Computed values

Crystal  Space group  System  Method  Remark  Isotropic hfcc a(³¹P) [MHz]  b(³¹P) (A∥ = a + 2b) [MHz]
zinc-blende GaP  F-43m  Mg on Ga's site next to a vacancy of P, charge -1, spin 1/2, about Cs symmetry, nucleus: P with 4 Ga at 2.35 to 2.38 Å, 5.85 Å from the atom with the most spin, mean of 2 alike  HSE06 hybrid DFT  the isotropic part lacks core polarization  98.9  10.6